CH8CuN2O5P2 [C2/c, No. 15] by HSE06 hybrid DFT => theoretical least direct gap 4.06 eV
Ti3VMo [P21/m, No. 11] by r2SCAN meta-GGA => quadrupole coupling size (Mo) 0.565 MHz, highest NQR line (Mo) 0.164 MHz
CuAsS [R-3m, No. 166] by r²SCAN+rVV10 => elastic constant (C11) 117 GPa, elastic constant (C12) 54.6 GPa, elastic constant (C13) 20.2 GPa, elastic constant (C33) 47.6 GPa, elastic constant (C44) 13.0 GPa, elastic constant (C14) 1.4 GPa
La6TeSe3S2 [C2/m, No. 12] by r²SCAN+rVV10 => mean Bader basin volume (La) 23.5 Å³, mean Bader basin volume (Te) 38.7 Å³, mean Bader basin volume (Se) 33.0 Å³, mean Bader basin volume (S) 29.1 Å³
Ba2EuReO6 [Fm-3m, No. 225] by r2SCAN meta-GGA => states at the Fermi level 0.46 per eV per atom
Cr3As [Pm-3n, No. 223] by r2SCAN meta-GGA => elastic constant (C11) 161 GPa, elastic constant (C12) -8.9 GPa, elastic constant (C44) 75.5 GPa
C16H12Cl2CoN8 [P-1, No. 2] by r²SCAN+rVV10 => shear modulus 7.0 GPa, Young's modulus 18.8 GPa, Poisson ratio 0.34, density 1.73 g/cm³, hydrostatic bulk modulus 18.3 GPa, universal anisotropy index 4.9
Sc4Co2Pt [R-3m] by r2SCAN meta-GGA => states at Fermi level with spin-orbit coupling 0.56 per eV per atom, cohesive energy with spin-orbit coupling 4.83 eV/atom